Calculated properties

When BaLaSr₄ in Amm2 is calculated with PET-OMat-S (machine-learned potential), the formation energy from the elements is 0.11 eV per atom. We ran rev-vdW-DF2 on PtS₄Ta in P2/m and found that its formation energy from the elements is -0.70 eV per atom. When CoPt12Ni3 in P4/mmm is calculated with GGA-PBEsol, the density is 19.13 g/cm^3, the avg. NN distance r_NN is 2.701 Å, the unit cell dimension a is 3.822 Å, the cell parameter along the c axis is 15.30 Å and the mean distance between the nickel site and the 12 closest atoms is 2.704 Å. When Lu2CCl2 in R-3m (at 2 GPa) is calculated with r²SCAN+D4, the direction-averaged hole mass m_h (harmonic mean) is 0.952 m_0.